DFT results

We ran r²SCAN on carbon at the nitrogen position adjacent to boron at the silicon position in beta-silicon nitride (net charge +2, on the nitrogen lattice site with 3 N–Si bonds of 1.73 Å) (remark: such values missed their lab check) and found that its initial-state Si 2p binding-energy shift from the perfect crystal (one atom 3.6 Å from the defect's centre) is 1.25 eV, its initial-state Si 2p binding-energy shift from the perfect crystal (one atom 3.7 Å from the defect's centre) is 0.69 eV, its initial-state N 1s binding-energy shift from the perfect crystal (one atom 3.7 Å from the defect's centre) is 0.66 eV, its initial-state N 1s binding-energy shift from the perfect crystal (one atom 3.8 Å from the defect's centre) is 1.16 eV and its initial-state N 1s binding-energy shift from the perfect crystal (one atom 4.2 Å from the defect's centre) is 1.66 eV. We ran r²SCAN on nitrogen in an interstitial position adjacent to tellurium on a lattice site in silicon-I (q = +1) (remark: such values missed their lab check; one k-point can split like atoms by about 0.3 eV; the frozen core may make Si's shifts 10 to 20% too large) and found that its initial-state Si 2p binding-energy shift from the perfect crystal (one atom 1.1 Å from the defect's centre) is 0.58 eV, its initial-state Si 2p binding-energy shift from the perfect crystal (one atom 1.8 Å from the defect's centre) is 0.10 eV, its initial-state Si 2p binding-energy shift from the perfect crystal (mean over 2 atoms 2.9 Å from the defect's centre) is 0.21 eV, its initial-state Si 2p binding-energy shift from the perfect crystal (mean over 2 atoms 3.4 Å from the defect's centre) is 0.08 eV, its initial-state Si 2p binding-energy shift from the perfect crystal (mean over 2 atoms 3.6 Å from the defect's centre) is 0.93 eV and its initial-state Si 2p binding-energy shift from the perfect crystal (one atom 3.9 Å from the defect's centre) is 0.22 eV.